## BaSrAuBi in F-43m
PBEsol results
remark: doubtful
average ε∞: 27.53
static refractive index n(0) averaged over directions: 5.247

## CdHg2In3Sb3S3 in Cm, no. 8
HSE06 results
remark: doubtful: the k-mesh, or the interpolation on it, may be too coarse
electron band mass: 0.08 m₀

## ZrMo2SiC4 in P3m1, no. 156, +0.5% biaxial strain in the (10-10) plane
LDA results
electronic DOS in a window of about ±0.2 eV centered on the Fermi energy: 0.345 states/eV per atom

## Ba2MgCaSe4 in P2/m
r²SCAN results
density: 4.593 g/cc
average nearest-neighbour interatomic distance: 3.008 Å
length of lattice vector a: 7.567 Å
b-axis lattice constant: 4.363 Å
lattice parameter c: 7.604 Å
conventional unit cell angle β: 109.4 degrees

## Ge3Si11 in R3m, no. 160
PBEsol results
K0: 89 GPa

## GeSbSe3 in R-3, no. 148
HSEsol results
computed minimum direct band gap: 0.210 eV

## Ca3PI3 in Pm, no. 6, on the lattice of Cd3PI3
PBEsol results
remark: without LO-TO splitting
highest optical phonon frequency at Γ: 328 cm^-1

## Sc2S in P-3m1
r²SCAN results
volume: 20.8 Å3/atom